We ran r2SCAN meta-GGA on LaAcO2Te (I4mm) and found that its nearest neighbours (La–O) is 2.40 Å, its nearest neighbours (Ac–O) is 2.47 Å and its nearest neighbours (La–Te) is 3.64 Å.

We ran r2SCAN meta-GGA on monoclinic Au₂Pd₅ (#15) and found that its nearest neighbours (Pd–Pd) is 2.75 Å and its nearest neighbours (Pd–Au) is 2.78 Å.

We ran r2SCAN meta-GGA on FeAsP (P2/m) and found that its nearest neighbours (Fe–P) is 2.29 Å and its nearest neighbours (Fe–As) is 2.31 Å.

We ran r2SCAN+U on triclinic MgV₂O₁₀P₂ (#1) and found that its nearest neighbours (P–O) is 1.51 Å, its nearest neighbours (V–O) is 1.66 Å and its nearest neighbours (Mg–O) is 1.97 Å.

When monoclinic Sn₂NpGaBr₈ (#10) is calculated with r2SCAN+rVV10, the nearest neighbours (Sn–Br) is 2.87 Å, the nearest neighbours (Np–Br) is 2.89 Å and the nearest neighbours (Ga–Br) is 3.03 Å.

We ran r2SCAN meta-GGA on Sr3PdSn3Ge2 (P-62m) and found that its nearest neighbours (Pd–Sn) is 2.94 Å, its nearest neighbours (Sn–Ge) is 3.00 Å and its nearest neighbours (Sr–Pd) is 3.16 Å.

We ran r2SCAN meta-GGA on hexagonal Ir₂Cs₃H₉ (#194) and found that its nearest neighbours (Ir–H) is 1.61 Å and its nearest neighbours (Cs–H) is 3.14 Å.

When orthorhombic PSeCl₉ (#46) is calculated with r2SCAN+rVV10, the nearest neighbours (P–Cl) is 1.94 Å and the nearest neighbours (Se–Cl) is 2.20 Å.